Simulation summary

crystal, space group, system, functional, remark, result
amorphous SiO2 surface model (OH coverage = 4.1 nm⁻²), -, "band of the bend of OH bonded to Si (the highest in wavenumber of 3 such; one mode per cell) at the reacting site before the step O-H* + (O)2Hf(C5H5)(NMe2)* → (O)3Hf(C5H5)* + HNMe2 (earlier: HfCp(NMe2)3 binds at O-H and loses NMe2 as HNMe2, then the grafted group loses NMe2 as HNMe2 to another O-H), cell area 1.5 nm²", PBEsol, "such values missed their lab check in r2SCAN+rVV10; one small patch, and a learned potential made the glass", harmonic wavenumber 1171 cm-1
Si3≡Si• dangling bond near the HfO2/Si(001) interface, -, "0.7 Å into the Si from interface 2, the lower (001) face of Si against HfO2, total charge -1, reaction: Si-H + H in a bond of the channel → bare Si + H2", r2SCAN, "one path at one site in one model; only one step of a longer route, starting from an intermediate; the products have a lower arrangement; the same calculation in HSE06 missed its lab check", reverse barrier 0.77 eV; reaction energy (final less initial state) 0.16 eV
HfO2, Pca21, "oxygen-site vacancy adjacent to a strontium atom occupying a hafnium lattice site, charge +1, spin 1/2, on the O site with 3 Hf at a mean 2.10 Å, about C1 symmetry, nucleus: Sr with 7 O at 2.30 to 2.72 Å, part of the defect, 2.67 Å from the atom with the most spin", r²SCAN on HSE06 geometries, this charge is never the stable one; the electron may be partly the host's own, quadrupole coupling eQVzz/h of ⁸⁷Sr -124 MHz; net spin on the atom (in its Voronoi cell) 0.007 electrons
interstitial Ir in porous organosilicate glass (SiCOH) (methyl:Si ratio 2:3), -, "for q = 0, averaged over cells with only the lowest-energy site of each counted", r²SCAN+rVV10 on r²SCAN geometries, not checked against measurements; the glass is a bond-switching model, solution energy (against bulk Ir) 4.22 eV; solution energy (against a free Ir atom) -3.35 eV
ZnO:As (P6₃mc) with [As] = 5.9×10²⁰ cm⁻³ (1.39% of Zn sites), -, "neutral-dopant supercell, cell held at the pristine r2SCAN lattice, mirror-only site symmetry, spin-orbit coupling omitted", r2SCAN, "not checked against measurements; another form is close in energy, and other methods may prefer it; one dopant per cell can't show mixed charge states", number of free electrons per dopant 1
amorphous indium zinc oxide with an atomic In:Zn ratio of 1:5, -, "O atom (bonded to 1 In and 3 Zn; 3.62 Å from the defect) at an O vacancy (charge 0; the missing O was bonded to 4 Zn; nearest metals Zn at 1.6 Å, Zn at 1.8 Å, Zn at 1.8 Å, Zn at 2.2 Å and Zn at 2.7 Å)", r2SCAN, not checked against measurements; a learned potential made the glass; it may ionize in a larger cell; with the core hole its sign may differ, initial-state O 1s binding-energy shift (relative to its element's mean in the defect-free film) 0.13 eV; initial-state O 1s binding-energy shift (relative to the same atom without the defect) -0.08 eV
ordered Mg0.25Zn0.75Se, P-43m, "bismuth atom occupying a zinc lattice site, chemically ordered alloy", r2SCAN, -, Bader charge of the Bi atom (defect charge +1) 1.12 e
AlMe2(OiPr) adsorbed on bare β-Ga2O3(010), -, "coverage 0.73 per nm², reacted: split into AlC4H10O (on Ga and O) and CH3 (on Ga), 1 Al-C bond opened", RPBE-D3//r²SCAN+rVV10, "not checked against measurements; counts from the monomer, though the vapour can be largely dimers; the surface is metastable, as it has a lower form; other products may be lower", reactive adsorption energy from the gas (negative if exothermic) -5.50 eV
gaseous AlMe2(NEt2), -, name: (diethylamido)dimethylaluminium, binary-encounter-Bethe (BEB) theory on G0W0 levels//ωB97X-D3(BJ), not checked against measurements, electron energy at the peak of the ionization cross section 70 eV
"thermal ALD of TiSi2 on Si-terminated C49-TiSi2(021) (axes a < c < b) from Ti(CH3)Cl3, then SiH4, then H2", -, "doses: 10 Pa for 2 s then 100 Pa for 10 s then 100 Pa for 10 s, with 5 s purges", a mean-field microkinetic model on optB88-vdW//rev-vdW-DF2 (worse than guessing on published processes), "this model missed its lab check; the model has no sink for the precursor's carbon, so any that stays limits growth; no growth of TiSi2, with solid SiC favoured; that may be false, as this functional puts deposition too far uphill", net Si growth per cycle (100 °C) 0.00 atoms/nm²; net Ti growth per cycle (100 °C) 0.00 atoms/nm²; net Si growth per cycle (200 °C) 0.00 atoms/nm²; net Ti growth per cycle (200 °C) 0.00 atoms/nm²; net Si growth per cycle (300 °C) 0.00 atoms/nm²; net Ti growth per cycle (300 °C) 0.00 atoms/nm²
reaction CoCp(CO)2(g) + 6 O2(g) → Co(s) + 7 CO2(g) + 5/2 H2(g), -, -, ωB97M-V with measured sublimation enthalpies, this method missed its lab check, reaction enthalpy at 298 K -27.10 eV
m-WO3(001)-supported Ir_6 cluster (bare support), -, "lowest-energy geometry found, no chemical reaction with the support", r²SCAN+rVV10, this method missed its lab check; an atom lies within the surface, binding energy per atom against isolated adatoms (positive if bound) 1.37 eV; energy to detach one atom as an isolated adatom 1.76 eV
4H-SiC, -, "fluorine at an interstitial site adjacent to a magnesium atom occupying a silicon lattice site, 4H polytype, charge +1, spin 1, on the quasi-cubic site of Si, about Cs symmetry, nucleus: Mg with 1 F at 1.78 Å, 4 C at 2.03 to 2.23 Å and 3 Si at 2.55 to 2.58 Å, part of the defect, 2.12 Å from the atom with the most spin", DD-PBE0 on HSE06 geometries, -, quadrupole coupling eQVzz/h of ²⁵Mg 5.14 MHz; net spin on the atom (in its Voronoi cell) 0.087 electrons
gas-phase abstraction Ru(MeCp)2 + OH → Ru(cyclo[C(CH2)CHCHCHCH])(MeCp) + H2O, -, -, PBE0-D3(BJ)//ωB97X-D3(BJ), the same calculation in ωB97M-V missed its lab check on transition metals' reaction enthalpies, reaction enthalpy at 298 K -104.0 kJ/mol
amorphous In-Ga-Zn oxide (In:Ga:Zn = 1:1:2), -, "O atom (bonded to 1 Ga and 3 Zn; 2.93 Å from the defect) at an O vacancy holding one H (charge +1; as H on metal; the missing O was bonded to 1 Ga and 3 Zn; nearest metals Zn at 1.8 Å, Zn at 1.8 Å, Zn at 2.2 Å, Ga at 2.7 Å and Zn at 3.3 Å)", r2SCAN, "not checked against measurements; a learned potential made the glass; without the cell's charged background, about 0.2 eV higher per unit of positive charge; with the core hole its sign may differ", initial-state O 1s binding-energy shift (relative to its element's mean in the defect-free film) 0.55 eV; initial-state O 1s binding-energy shift (relative to the same atom without the defect) 0.01 eV
amorphous indium gallium oxide with an atomic In:Ga ratio of 1:2, -, "Ga atom (neighbours O at 1.80, 1.92 and 1.93 Å; H at 1.53 Å; nearest metal Ga at 2.89 Å; 1.53 Å from the defect) at an O vacancy holding two H (charge +2; as one H on metal and a hydroxyl; the missing O was bonded to 2 In and 1 Ga; nearest metals Ga at 1.9 Å, In at 2.3 Å, In at 2.4 Å, In at 3.4 Å and Ga at 3.5 Å)", LAK on r²SCAN geometries, such values missed their lab check; a learned potential made the glass; includes a lasting rearrangement of the glass, quadrupole coupling C_Q of ⁷¹Ga 35.0 MHz; field-gradient asymmetry η 0.88
clean AlN(10-10) slab, -, "O atom (bonded to C, and to Al of the surface; O-C 1.19 Å, O-surface Al 1.97 Å) of intact adsorbed CoCp(CO)2, surface concentration Γ = 1.08 nm⁻²", HSE06 ΔSCF on r²SCAN+rVV10 geometries, not checked against measurements, core-level O 1s binding-energy shift (relative to O bonded to C in gaseous CoCp(CO)2) -0.58 eV
GeSe in non-crystalline form, -, "reaction Ge-Ge + HF → Ge-F + H-Ge of one molecule with one Ge-Ge bond, via the lowest-energy TS located among the bonds studied", rev-vdW-DF2 on r²SCAN+rVV10 geometries, "barely checked against measurements; a learned potential made the glass; probably about 0.2 eV too low, to judge by coupled cluster on molecules", activation barrier (from the molecule's lowest state beside the bond) 0.50 eV
polar orthorhombic (Pca21) Hf0.5Zr0.5O2 with Ti on 12.5% of the cation sites, -, "film orientation (111), biaxial strain +2%, alloy model: one Hf14Zr14Ti4O64 SQS, domain state: single, tensor axes: 1 = long axis, 3 = P direction from the fluorite reference", r²SCAN+rVV10, -, clamped-ion piezoelectric constant e33 0.58 C/m²; internal-strain part of the piezoelectric constant e33 -4.27 C/m²; clamped-ion elastic constant C33 432 GPa
Ge3≡Ge• dangling bond near the SiO2/Ge(001) interface, -, 1.0 Å on the germanium side of interface no. 2, HSE06, one site in one model; one charge is only metastable; this method failed its lab check on Si and SiC, transition level above valence band of Ge (+1/0) -0.45 eV; transition level above valence band of Ge (0/-1) -0.07 eV
"hydroxylated monoclinic ZrO2(001), with 7.5 bridging OH per nm²", -, "band of the bend of OH bonded to two Zr (mixed with the antisymmetric Zr-O stretch of OH bonded to two Zr; the 3rd highest in wavenumber of 4 such; 4 modes per cell), 1.1 nm² cell", r²SCAN+rVV10, "not checked against measurements; less sure, as it couples to atoms that were held", "infrared intensity (per cell, field normal to the surface) 120 km/mol"
substitutional H on an O site in amorphous indium silicon oxide (In/Si = 5/1), -, "q = +1, H–In = 1.84 and 2.23 Å, nearest O at 2.65 Å from H", r2SCAN, a learned potential made the glass; this method's wavenumbers just missed their lab check, highest harmonic wavenumber of H 1341 cm-1; Bader charge of H -0.46 e
Pmc21 MgZnO2 doped with 1.3×10^21 cm^-3 Ce on Mg sites (6.25% substitution), -, "ordered alloy, neutral dopants in a periodic supercell, undoped r2SCAN lattice parameters, without SOC", r2SCAN, "the same calculation in HSE06 missed its lab check; dopant states pin the Fermi level, so the carrier count is an estimate", optical effective mass along a (undoped host with as many electrons in rigid bands) 0.479 m_e; optical effective mass along b (undoped host with as many electrons in rigid bands) 0.498 m_e; optical effective mass along c (undoped host with as many electrons in rigid bands) 0.488 m_e
a-InGaZnO (In:Ga:Zn = 10:1:1), -, "In atom (bonded to 6 O; 2.89 Å from the defect) at interstitial H (charge +1; as a hydroxyl; nearest metals In at 2.8 Å, In at 2.9 Å, In at 2.9 Å, In at 3.0 Å and In at 3.0 Å)", r2SCAN, "not checked against measurements; a learned potential made the glass; includes a lasting rearrangement of the glass; without the cell's charged background, about 0.2 eV higher per unit of positive charge; with the core hole its sign may differ", initial-state In 1s binding-energy shift (relative to its element's mean in the defect-free film) -0.53 eV; initial-state In 1s binding-energy shift (relative to the same atom without the defect) -0.07 eV
NbN, P-6m2, "palladium diffusing by the vacancy mechanism, on the N sublattice, in a pair with one N vacancy", r2SCAN, -, Bader charge of Pd (in the lowest state) -0.90 e; magnetic moment of Pd (in the lowest state) 0 μB; relaxation volume (in the lowest state) 13.7 Å³; shortest Pd-Nb distance (in the lowest state) 2.37 Å; shortest Pd-N distance (in the lowest state) 2.66 Å
thermal atomic layer deposition of CoSi2 on the Co/Si-terminated CoSi2(110) surface with cyclopentadienylcobalt dicarbonyl followed by SiCl4 and then H2, -, "doses: 10 Pa for 2 s then 100 Pa for 10 s then 100 Pa for 10 s, with 5 s purges", a mean-field microkinetic model on optB88-vdW//rev-vdW-DF2 (worse than guessing on published processes), "this model missed its lab check; the precursor already loosens a ligand as it lands; the model has no sink for the precursor's carbon, so any that stays limits growth; self-limited growth, off the film's composition, with solid C favoured", net Co growth per cycle (200 °C) 0.60 atoms/nm²; net Si growth per cycle (200 °C) 0.0057 atoms/nm²
(111) BaF2 surface, -, "top Ba atom (originally bonded to 7 F) carrying 2 H (the surface has 2 F fewer), 1.48 nm² surface cell", r²SCAN+rVV10, -, Bader charge of the Ba atom 1.65 e; total Bader charge of the ligands -1.52 e; outward displacement of the Ba atom 0.00 Å; length of the Ba atom's shortest bond to the surface 2.61 Å; number of the Ba atom's remaining bonds to the surface 5
"water attack on the Si-O bond of Si(OH)2F-OH, assisted by H3PO4, in aqueous solution", -, "3 additional explicit water molecules, 1 M etchant, associative mechanism", PBE0-D3(BJ)/SMD//B3LYP-D4, this method missed its lab check, "Gibbs energy barrier at 25 °C (largest rise from the reactants or any minimum reached first) 51.7 kJ/mol; log10 of the Eyring rate per bond in s⁻¹ (25 °C, 1 mol/L of etchant) 3.7"
a-InGaZnO (In:Ga:Zn = 5:1:6), -, "O atom (neighbours Zn at 1.96 Å (which has 4 O), Zn at 2.02 Å (4 O), Zn at 2.08 Å (3 O), In at 2.26 Å (6 O); 2.35 Å from the defect) at an O vacancy (charge 0; the missing O was bonded to 4 Zn; nearest metals Zn at 1.6 Å, Zn at 1.6 Å, Zn at 1.7 Å, Zn at 2.1 Å and Ga at 3.5 Å)", LAK ΔSCF on r²SCAN geometries, not checked against measurements; a learned potential made the glass, core-level O 1s binding-energy shift (relative to its element's mean in the defect-free film) 0.03 eV
Ti5Si3, P63/mcm, "bound Ar–vacancy pair, with the vacancy on the Ti site,, energetically preferred Ti site, 5 Ti and 3 Si in the coordination shell of Ar", RPBE on rescaled r²SCAN geometries, not checked against measurements; includes the vacancy's move to another kind of site, "binding energy of interstitial Ar to the vacancy (positive if they attract, without zero-point energy) 0.99 eV; binding energy of interstitial Ar to the vacancy (positive if they attract, with zero-point energy from r2SCAN) 0.99 eV"
"SiBCN (amorphous, 8 at% H, model formula Si28B24N54C8H10)", -, "reaction Si-C + CH3OH → Si-OCH3 + H-C of one molecule with one Si-C bond, one representative site, d(Si–C) = 1.9 Å, attacked Si bound to 3 N + 1 C, leaving C to 2 B + 2 Si, ∠Si–C–X = 99°, 107°, 119°", r²SCAN+rVV10, this method missed its lab check on reaction energies; the glass is a bond-switching model; this glass's gap and easiest reactions may be those of defects, "free energy of reaction (each gas at 1 bar, 25 °C) 4.82 eV; free energy of reaction (each gas at 1 bar, 400 °C) 5.62 eV; free energy of reaction (each gas at 1 bar, 900 °C) 6.66 eV"
Co in place of Ru at the RuAl(110) / TiN(111) (N-terminated) coincidence interface, -, "substituting at the most open Ru lattice site, areal density one solute per 1.64 nm², 13:21 cell matching, rotation angle 11.3°, TiN in-plane strains of 1.7% and -1.2%", r2SCAN, "not checked against measurements; an idealized interface, with no sites tried inside the TiN", segregation energy from a substitutional site in bulk RuAl (negative if bound) 0.01 eV